H/AlN(0001), reaction Ga(C2H5)3(g) + H* → Ga(C2H5)2* + C2H6(g) (exchange with a surface group; the molecule's C atom bonds to the surface group's H atom, and the rest of the molecule stays on the surface) at a surface Al atom, H coverage of 3/4 monolayer, surface supercell of 1.00 nm² | r2SCAN+rVV10 (remark: the saddle covers only a later part of the step) | zero-point vibrational energy correction to E_a, relative to an intermediate: -0.13 eV | ΔZPE of the transition state relative to the separated reactants: -0.08 eV
α-cristobalite SiO2(101) with 4.9 single silanols per nm², reaction O-Si(SiCl3)Cl2* + OH → O-Si(SiCl3)Cl(OH)* + Cl (ligand's substitution by a radical; following O-H* + Si2Cl6 → O-Si(SiCl3)Cl2* + HCl; the grafted Si is bonded to one O of the surface; SiCl3 = trichlorosilyl), 1.63 nm² cell | rev-vdW-DF2//r2SCAN+rVV10 (remark: not checked against measurements; a barrierless path may exist) | activation energy from the adsorbed state: -0.04 eV | energy of the transition state with respect to the infinitely separated reactants: -0.42 eV | reverse activation energy relative to the adsorbed products: 0.80 eV | overall energy barrier including desorption (largest rise from any state to a subsequent one): 0.38 eV
hydroxylated wz-ZnO(0001) (5.6 μ-OH nm⁻²), I atom (bonded to Zn of the surface; accepting an H bond from O; one of 2 alike) of reacted SiH2I2 (split into SiH2 (on O) and 2 × I (on Zn)), surface coverage 0.92 nm⁻² | r2SCAN+rVV10 (remark: the slab has an unscreened polarization field; other products may be lower) | r(I_ads–Zn_surf): 2.62 Å | r(H···A) as hydrogen-bond acceptor from O–H: 2.86 Å | z coordinate relative to the highest non-hydrogen atom of the slab without adsorbate: 1.3 Å
Ge in place of Cu at a Σ5 symmetric tilt grain boundary in FCC Cu (boundary plane (310), tilt axis [001]), 40-site bicrystal, 3.6 Å wide at its narrowest, GBs every 12 Å, one Ge atom per 0.20 nm² of GB, strained along the GB normal at 0 K with lateral lattice constants fixed, ε = 0 at the pristine bicrystal length, positive = tensile | r2SCAN | normal stress σ at a strain of 0%: -2.1 GPa | normal stress σ at a strain of 3%: 3.4 GPa | normal stress σ at a strain of 6%: 7.9 GPa | normal stress σ at a strain of 9%: 11.2 GPa | normal stress σ at a strain of 12%: 13.3 GPa | normal stress σ at a strain of 13.5%: 13.8 GPa